Calculated properties

Calculations on the reaction Al(iPr-amd)(CH3)2* → Al(CH3)2* + iPr-amd* on Al/Co-terminated CoAl(110) (iPr-amd: N,N'-diisopropylacetamidinate) with optB88-vdW//rev-vdW-DF2 (remark: this method puts whole depositions too far uphill) yield a ΔE_rxn (species adsorbed separately) of -0.15 eV. With DD-r2SCAN, we obtain for Zr incorporated on the Al sublattice (Zr_Al) in wurtzite aluminum nitride (minimum-energy configuration at every charge state) (remark: not checked against measurements) an Ω_rel for q = +1 with EF at the valence-band maximum of 8.5 Å3, a defect relaxation volume in charge state +1 at EF = E_CBM of 15.5 Å3, a formation energy shift per percent of tensile biaxial (001) strain, q = +1, at EF = EV of -130 meV/% and a rate of change of formation energy with axial tensile strain, stress applied along [100] only, charge +1, electron chemical potential at the valence band maximum of -46 meV/%. Calculations on the TS of the ligand exchange TiBr4(g) + SiH(CH3)3(g) → TiHBr3(g) + SiBr(CH3)3(g) (singlet pathway) with ωB97X-D3(BJ) yield an imaginary frequency ν‡ (absolute value) of 148 1/cm, a Ti–Si distance for the extra bond between the two reactants of 3.09 angstrom, a bond order (Mayer) of the additional Ti···Si bonding interaction between the reactants of 0.23 and a Σq_Hirshfeld (atoms of reactant 1) of -0.14 e. Calculations on a-InGaZnO (In:Ga:Zn = 1:1:2) with one O atom replaced by F (O site with d(O–Ga) = 1.82 Å and d(O–Zn) = 1.96, 1.97 Å in the defect-free cell) with HSE06 (relaxed in HSE06) (remark: a learned potential made the glass; not checked against measurements; one site in one model) yield a V_O filling energy per ½F2 (charge 0 vacant, +1 occupied, εF at the CBM, negative if energy is released) of -4.35 eV and a V_O filling energy per ½F2 (charge +2 vacant, +1 occupied, εF at the CBM, negative if energy is released) of -4.68 eV. Calculations on adsorbed atomic N on the (0001) surface of hexagonal ruthenium in P6_3/mmc (N adsorbed at the close-packed B-type step ({111}-like microfacet) and coordinated to 1 edge Ru, one adsorbate per 8.1 Å of step, unreconstructed stepped (01-19) surface, alternating A- and B-type steps, average terrace width 10.5 Å) with GGA-PBEsol (remark: not checked against measurements; on a coarse k-mesh; may be a saddle) yield a site energy referenced to the most favourable position at the step of 1.39 eV. With rev-vdW-DF2, we obtain for the reaction SiClF3* → SiF3* + Cl* on Ni-terminated δ-Ni2Si(100) (axes b < a < c) (remark: not checked against measurements) a ΔE_rxn (species adsorbed separately) of -0.93 eV. Calculations on interstitial N in zinc-blende GaAs in F-43m (charge 0, spin 1/2, about C2v symmetry, nucleus: Ga with 4 As at 2.41 to 2.44 Å, 2.41 Å from the atom with the most spin, mean of 2 alike) with DD-PBE0 on HSE06 geometries (remark: the isotropic part lacks core polarization) yield an isotropic hf interaction constant a of ⁶⁹Ga of -39.1 MHz and a Ga-69 dipolar hyperfine constant A_dip (A∥ = A_iso + 2A_dip) of -2.00 MHz. With r2SCAN with spin–orbit coupling, we obtain for hexagonal Lu5Ge3C in P6_3/mcm (r²SCAN geometry) an average carrier speed at the Fermi level of 2.71 ×10⁵ m/s. With GGA-PBEsol, we obtain for Al-doped rutile TiO2 with 2 Al replacing Ti and 1 O vacancy per 16 formula units (lowest arrangement found, (101) film at 0% biaxial strain, space group Cm, the ideal rutile cell's axes) (remark: not checked against measurements; functionals give different space groups; for one orientation of the dopants) a unit-cell edge length a of 4.580 angstrom, a b-axis lattice constant of 4.580 angstrom, a cell parameter along the c axis of 2.933 angstrom, a volume per formula unit of 30.76 Å3 and a maximum lattice angle deviation from 90° of 1.1 deg. Calculations on an O atom (bonded to 2 In, 1 Ga and 1 Zn; 3.68 Å from the defect) at an O vacancy (charge +2; the missing O was bonded to 1 In and 2 Ga; nearest metals Ga at 1.6 Å, Ga at 2.1 Å, In at 2.3 Å, In at 3.3 Å and Zn at 3.6 Å) in a-InGaZnO4 (cooling rate 270 K/ps) with HSE06 on r2SCAN geometries (remark: such values missed their lab check; a learned potential made the glass; includes a lasting rearrangement of the glass) yield a ¹⁷O quadrupolar coupling constant C_Q of 2.40 MHz. Calculations on a Ga atom (bonded to 4 O; 3.61 Å from the defect) at an O vacancy holding one H (charge +1; as H on metal; the missing O was bonded to 3 Ga; nearest metals Ga at 2.0 Å, Ga at 2.2 Å, Ga at 2.7 Å, Ga at 3.0 Å and Ga at 3.3 Å) in amorphous indium gallium oxide with an atomic In:Ga ratio of 1:5 with r²SCAN (remark: such values missed their lab check; a learned potential made the glass; includes a lasting rearrangement of the glass) yield a ⁷¹Ga quadrupolar coupling constant C_Q of 19.0 MHz and an EFG tensor asymmetry of 0.66. With B2GP-PLYP-D3(BJ)//ωB97X-D3(BJ), we obtain for the gas-phase ion-pair process e⁻ + BF(OH)2 → BF(OH)⁺ + OH⁻ + e⁻ (remark: not checked against measurements) a 0 K thermochemical limit for the reaction of 12.14 eV. With r2SCAN+rVV10, we obtain for an M-phase (P21/c) ZrO2 (110) film with 12 layers of metal ions and vacuum on both sides (nothing adsorbed on either face) (remark: not checked against measurements; the k-mesh can miss a band edge) an Eea relative to the bulk conduction-band edge (mean of both sides) of 1.97 eV. With DD-r2SCAN, we obtain for interstitial Ir in wurtzite GaN in P63mc (net spin 0 μB at charge +3 and 1 μB at charge +2, in a metastable form at charge +2) (remark: one charge is never the lowest (negative U); such values missed their lab check) an emission bandwidth at 0 K for hole capture by a center of charge +2 of 0.47 eV. With PBEsol ΔSCF on r2SCAN+rVV10 geometries, we obtain for an F atom (bonded to C, and to Hf of the surface) of intact adsorbed hexafluorobutadiene on hydroxylated monoclinic HfO2(-111), with 2.3 terminal OH and 2.3 bridging OH per nm² (coverage 0.76 per nm²) (remark: not checked against measurements; a bond of the surface opens) a F 1s core-level shift relative to F bonded to C in gas-phase C4F6 (heavy-atom neighbor at 1.31 Å) of -1.33 eV. Calculations on the dissociation of adsorbed SiN into adsorbed N and Si on Rh(211) with harmonic transition-state theory on optB88-vdW//rev-vdW-DF2 (remark: the same calculation in rev-vdW-DF2 missed its lab check on barriers) yield a log10 of the forward rate constant in s⁻¹ at 200 °C of 5.0, a log10 of the forward rate constant in s⁻¹ at 300 °C of 6.4, a log10 of the forward rate constant in s⁻¹ at 400 °C of 7.4 and a log₁₀(k_−1/s⁻¹), reverse step, per site with θ = 1 for each reacting adsorbate, T = 300 °C of 1.6. Calculations on bis(dimethylamino)dimethylsilane adsorbed on amorphous SiO2 with 4.1 OH per nm² (1.45 nm² cell, gas at 10 Pa) with transition-state theory on rev-vdW-DF2//r2SCAN+rVV10 (remark: not checked against measurements; one patch of a glass that a learned potential made; the slab has a lower form) yield a log10 θeq of the intact molecule at 250 °C, neglecting reactions of -4.8. With GGA-PBEsol, we obtain for cubic LiIrAl2 in Fm-3m (remark: not checked against measurements) a total EPC strength λ of 0.442, a λtr of 0.441 and a logarithmic average phonon frequency ω_log of 16.9 meV. Calculations on Ga-doped SrTiO3 perovskite with 1 Ga on Ti sites and 1 interstitial hydrogen per 4 f.u. (most stable of the arrangements considered, mechanically free, symmetry Pm) with r2SCAN+rVV10 (remark: not checked against measurements) yield a proportion of the valence band edge derived from oxygen states of 0.98 and a proportion of the conduction band edge derived from titanium states of 0.93. With r²SCAN, we obtain for an O atom (bonded to 4 Zn; 3.74 Å from the defect) at an O vacancy holding one H (charge +1; as H on metal; the missing O was bonded to 2 Ga and 1 Zn; nearest metals Ga at 1.7 Å, Zn at 2.9 Å, Ga at 3.0 Å, Zn at 3.4 Å and Zn at 3.4 Å) in amorphous gallium zinc oxide with an atomic Ga:Zn ratio of 1:2 (remark: not checked against measurements; a learned potential made the glass; without the cell's charged background, about 0.2 eV higher per unit of positive charge; with the core hole its sign may differ) an initial-state oxygen 1s core-electron binding energy minus its mean value in the film without defects of -0.28 eV and an O 1s binding energy shift without final-state effects, relative to the same atom in the absence of the defect of -0.08 eV. Calculations on gaseous BeI (name: beryllium monoiodide) with ωB97M-V//ωB97X-D3(BJ) yield an energy of the optimised cation relative to the vertically ionised molecule of -0.09 eV and a ΔE for anion relaxation from the neutral equilibrium structure of -0.22 eV. Calculations on a 5-layer stack of WS2 in AbA BcB AbA BaB CbC stacking (anion positions in capital letters, lowest atomic plane first) with r2SCAN+rVV10 yield a vdW gap d_vdW between layers 1 and 2 from the bottom (atomic plane to atomic plane) of 3.129 angstrom, a vdW gap d_vdW between layers 2 and 3 from the bottom (atomic plane to atomic plane) of 3.120 angstrom, a vdW gap d_vdW between layers 3 and 4 from the bottom (atomic plane to atomic plane) of 3.128 angstrom and a vdW gap d_vdW between layers 4 and 5 from the bottom (atomic plane to atomic plane) of 3.128 angstrom. Calculations on P21/c HfO2 with 6.25% of the cations replaced by In, charge-balanced by O vacancies at 1.56% site concentration (in-plane lattice fixed to the polar phase's (001) plane at +2% biaxial strain, most stable orientation of this phase, one Hf30In2O63 special quasirandom structure) with DFT-LDA (remark: not checked against measurements) yield a one third of the trace of the static dielectric tensor at fixed strain of 17.1, a clamped out-of-plane static permittivity, with the long and twofold axes both in the film plane of 19.4, a mean high-frequency relative permittivity of 4.92, a lowest principal static κ at fixed strain of 14.4, an intermediate principal clamped static permittivity ε^S of 17.5 and a highest principal static k value at fixed strain of 19.4. Calculations on hexagonal KAu4In6 in P-6m2 (r²SCAN geometry) with HSE06 + Boltzmann transport with a constant relaxation time (remark: the same calculation in r2SCAN missed its lab check on Hall coefficients for a constant mean free path) yield an ordinary Hall coefficient for B ∥ a and ωcτ ≪ 1 at 295 K (RH < 0 for electrons) of 1.58 ×10⁻¹⁰ m³/C, a RH (ordinary, B → 0, B ∥ c, T = 295 K, negative if electron-like) of 7.66 ×10⁻¹⁰ m³/C and a directional mean of the ordinary Hall coefficient for ωcτ ≪ 1 at 295 K (RH < 0 for electrons) of 3.61 ×10⁻¹⁰ m³/C.